DFT results

## gas-phase reaction [BiI3]2 → 2 BiI3
a collision-limit estimate on r2SCAN-D4//PBE0-D3(BJ) results
remark: not checked against measurements; at the collision or kT/h limit
log10 of the upper-bound first-order rate constant (s⁻¹) in the high-pressure limit at 200 °C: 13.0

## CuCl2(001), 1.67 nm² cell
r2SCAN+rVV10 results
remark: a lower magnetic state may exist
E_VBM − E_vac of the slab: -7.12 eV
LUMO level of the slab relative to vacuum: -6.25 eV

## O⁻ formation from gaseous ReO2F2 by electron-induced ion-pair dissociation, leaving ReOF2⁺
r2SCAN-D4//ωB97X-D3(BJ) results
remark: not checked against measurements; a ground state's spin is unsure
thermochemical threshold at 0 K: 14.02 eV

## Si3N4 on (001)-oriented Si, N atom (bonded to 2 Si at 1.63 to 1.65 Å with an angle of 127°; 0.0 Å from the defect's centre; 0.3 Å into the amorphous Si3N4 from the interface) at an N dangling bond (backed by two Si) (charge -1; 0.3 Å into the amorphous Si3N4 from the interface) in a stack
DFT-HSE06 results
remark: one small model of the interface
q_IAO(N) in the ground state: -1.16 e

## the gas-phase dissociation HfHCl2 → HfHCl + Cl
PBE0-D3(BJ)//ωB97X-D3(BJ) results
remark: not checked against measurements
dissociation energy at 0 K: 5.40 eV

## F on O's site in amorphous In-Ga-Zn oxide (In:Ga:Zn = 2:1:1), at an O site originally bonded to Ga at 1.83 Å, Ga at 1.84 Å, Zn at 2.03 Å, Fermi level at the conduction band minimum, against ½F2 and ½O2
HSE06 (relaxed in HSE06) results
remark: a learned potential made the glass; not checked against measurements; one site in one model
formation energy in charge state +1: -0.95 eV

## HfSi2 (Cmcm), Hf on Si's site paired with one Si vacancy
RPBE results
remark: not checked against measurements
pair binding energy for Si vacancy and Hf on Si's site (> 0 is attractive): 0.02 eV

## vacancy-compensated antipolar Pbca-Hf0.5Zr0.5O2 (3.12 cation% Y, 3.12 cation% Gd, 1.56% of O sites vacant), stress-free, one quasi-random Hf15Zr15YGdO63 cell
DFT-PBEsol results
remark: not checked against measurements
energy above the polar orthorhombic phase (Pca2_1): -10.0 meV per formula unit

## initially clean wurtzite ZnO (10-10) with 3.0 O per nm² replaced by F at 2 F per O, 1.34 nm² cell
RPBE//r2SCAN+rVV10 results
change in the vacuum level from the unmodified surface, with potentials aligned deep in the slab: 0.89 eV

## iridium oxide (P42/mnm, No. 136), r2SCAN structure
DFT-r2SCAN results
ρ₀λ product along a (constant mean free path approximation): 10.7 ×10⁻¹⁶ Ω m²
ρ₀λ product along c (constant mean free path approximation): 15.8 ×10⁻¹⁶ Ω m²
resistivity times electron mean free path (same λ for all states, from the directional mean of the conductivity): 12.0 ×10⁻¹⁶ Ω m²

## rhombohedral yttrium oxyfluoride (R-3m, No. 166), Cu interstitial (Cu_i)
DFT-r2SCAN results
Q_Bader(Cu), q = +3: 1.14 e
Q_Bader(Cu), q = +2: 1.16 e
Q_Bader(Cu), q = +1: 0.68 e
Q_Bader(Cu), q = -1: -0.27 e

## layer of atomic bromine adsorbed on the silicon-terminated (10-11) face of hexagonal MoSi2, 1.07 nm² cell
rev-vdW-DF2 results
remark: the surface itself rearranges
work function at a coverage of 1.9 per nm²: 4.76 eV
layer-averaged Bader charge of the adsorbates at a surface density of 1.9 nm⁻²: -0.57 e
work function at a coverage of 5.6 per nm²: 5.29 eV
layer-averaged Bader charge of the adsorbates at a surface density of 5.6 nm⁻²: -0.56 e
work function at a coverage of 6.6 per nm²: 5.38 eV
layer-averaged Bader charge of the adsorbates at a surface density of 6.6 nm⁻²: -0.56 e

## cobalt disilicide (Fm-3m, No. 225), Mn interstitial (Mn_i)
PBEsol + defect scattering theory results
remark: not checked against measurements; the functionals differ widely
residual resistivity per atomic percent in the dilute limit: 10.3 μΩ cm per at.%

## first transition state in the aqueous cleavage of the Si-C bond of Si(OH)3-CH2NH2 (a cluster model of a low-k film, as made or after a plasma) by OH⁻, 3 further explicit waters, etchant at 1 mol/L, associative path; at this point: Si-O forms
B3LYP-D4/C-PCM results
length of the Si–C bond to the leaving group: 1.913 angstrom
absolute value of the imaginary frequency: 202 cm^-1
internuclear distance of the nascent Si–O bond: 2.254 angstrom
angle of the bond being formed to the leaving-group bond: 83 degrees

## amorphous In-Ga-Zn-O (In:Ga:Zn = 3:1:2), 36 In atoms, defect-free, quenched sample 6
r2SCAN with semicore states results
remark: such values missed their lab check, which had only other elements; a learned potential made the glass
all-site mean magnitude of C_Q (e²qQ/h) for ¹¹⁵In: 225 MHz
average magnitude of C_Q(¹¹⁵In) for the 17 In atoms bonded to 5 O: 240 MHz
average magnitude of C_Q(¹¹⁵In) for the 18 In atoms bonded to 6 O: 216 MHz

## dissociative ionization of gas-phase OsBr2 by electron impact to give OsBr⁺ + Br + 2e⁻
B2GP-PLYP-D3(BJ)//ωB97X-D3(BJ) results
remark: not checked against measurements; includes a large, rough spin-orbit shift
thermochemical threshold at 0 K: 11.98 eV